{"formula": "kagome Fe3Sn2", "xc": "revPBE+D3", "cell length a [Å]": 5.255, "cell length c [Å]": 19.349, "observed": "a = 5.344, c = 19.845 Å (rhombohedral)"}
{"formula": "lacunar spinel GaMo4S8", "sg": "F-43m, cubic", "xc": "vdW-DF-cx", "cell length a [Å]": 9.696, "observed": "a = 9.73 Å (single crystal, X-ray diffraction)"}